formula & symmetry & case & theory & calculated bandgap energy [eV] & experiment \\
\hline
RbKH2F4 & I422 & at 8 GPa & r²SCAN+D3(BJ)-ATM & 8.50 & - \\
chalcopyrite zinc silicon phosphide & - & - & HSE06 hybrid DFT & 2.00 & band gap 2.07 eV (chalcopyrite, 298 K, pseudodirect, possibly indirect) \\
cooperite (platinum(II) sulfide) & - & -3% biaxial strain in the (100) plane & M11 & 6.10 & PtS (tetragonal, B17, P42/mmc): band gap 0.64 eV (polycrystal, thermal gap, p-type) \\
SnPb4S4Se & R-3m & -2% biaxial strain in the (0001) plane & GGA-PBEsol & 0.00 & - \\
Ga4NP2As & Cm & -1.2% biaxial strain in the (001) plane & GGA-PBEsol & 0.00 & - \\
Ti5Cu & Cmmm & - & r²SCAN+rVV10 & 0.00 & - \\
VCuRh2 & Fm-3m & on the lattice of Rh2CuPb & HSE06 hybrid DFT & 0.00 & - \\
AlIn2N3 & P3m1 & - & GGA-PBEsol & 0.29 & - \\
MoRuNb2 & C2/m & - & r²SCAN+SOC & 0.00 & - \\
VYS4 & P-1 & - & DD-RSH-CAM & 3.05 & - \\
CoMgGe & P4/nmm & +1.5% biaxial strain in the (001) plane & optPBE-vdW & 0.00 & - \\
Rb2CaCdF6 & Fm-3m & - & PBEsol0 & 7.78 & - \\